DFT results

* Ca$_{3}$Na$_{6}$P$_{4}$S$_{16}$ (R3m): r2SCAN meta-GGA average QTAIM atomic volume of Na 9.7 Å^3, average QTAIM atomic volume of Ca 14.3 Å^3, average QTAIM atomic volume of P 10.3 Å^3, average QTAIM atomic volume of S 31.0 Å^3
* ClO$_{4}$Sr$_{2}$V (Pbcm): r2SCAN meta-GGA average QTAIM atomic volume of Sr 17.3 Å^3, average QTAIM atomic volume of V 7.4 Å^3, average QTAIM atomic volume of O 16.4 Å^3, average QTAIM atomic volume of Cl 32.9 Å^3